| Formula | Case | Method | Remark | Result |
|---|---|---|---|---|
| an O vacancy in amorphous In-Zn oxide (In:Zn = 5:1) | 174-atom sample no. 3 | DFT-HSE06 | a learned potential made the glass; not checked against measurements; corrected for the glass's own relaxation | activation energy for long-range migration out of the deepest trap site, charge +2 1.41 eV |
| oxygen vacancy in amorphous indium–gallium oxide (In:Ga atomic ratio 3:1) | number of atoms: 180, sample index: 3 | HSE06 (relaxed in HSE06) | a learned potential made the glass; not checked against measurements | activation energy for long-range migration out of the deepest trap site, charge +2 1.34 eV |
| an O vacancy in amorphous InGaZnO4 of low density (5.53 g/cm³) | mean over samples | HSE06 (relaxed in HSE06) | a learned potential made the glass; not checked against measurements | activation energy for long-range migration out of the deepest trap site, charge +2 1.43 eV |
| vacant O site in amorphous In–Ga–Zn oxide (In:Ga:Zn = 10:1:1) | number of atoms: 177, sample index: 6 | DD-PBE0 | a learned potential made the glass; not checked against measurements; corrected for the glass's own relaxation | activation energy for long-range migration out of the deepest trap site, charge +2 1.04 eV |
| oxygen vacancy in amorphous gallium–zinc oxide (Ga:Zn atomic ratio 2:1) | number of atoms: 168, sample index: 5 | DFT-r2SCAN | a learned potential made the glass; not checked against measurements; a lower path may be missing | activation energy for long-range migration out of the deepest trap site, charge +2 1.39 eV |
| an O vacancy in amorphous In-Zn oxide (In:Zn = 1:2) | 156-atom sample no. 7 | HSE06 (relaxed in HSE06) | a learned potential made the glass; not checked against measurements | activation energy for long-range migration out of the deepest trap site, charge +2 1.21 eV |
| vacant O site in amorphous In–Ga–Zn oxide (In:Ga:Zn = 2:3:1) | number of atoms: 174, sample index: 7 | HSE06 (relaxed in HSE06) | a learned potential made the glass; not checked against measurements; a lower path may be missing | activation energy for long-range migration out of the deepest trap site, charge +2 1.70 eV |
| interstitial H in amorphous In-Ga-Zn oxide (In:Ga:Zn = 4:1:1) | 174-atom sample no. 4 | DFT-r2SCAN | a learned potential made the glass; the activation energy is too high, to judge by measurements | activation energy for long-range migration out of the deepest trap site, charge +1 1.42 eV |